First-principles data

AgAuLaSn (#216) was studied in r2SCAN, where its average volume of lanthanum atoms by Bader partitioning equals 20.9 Å^3, its average volume of silver atoms by Bader partitioning equals 22.1 Å^3, its average volume of gold atoms by Bader partitioning equals 25.9 Å^3 and its average volume of tin atoms by Bader partitioning equals 25.1 Å^3. Within r2SCAN+U, Y2MnF8 (C2/m) is found to have an average volume of yttrium atoms by Bader partitioning of 11.4 Å^3, an average volume of manganese atoms by Bader partitioning of 10.6 Å^3 and an average volume of fluorine atoms by Bader partitioning of 12.0 Å^3.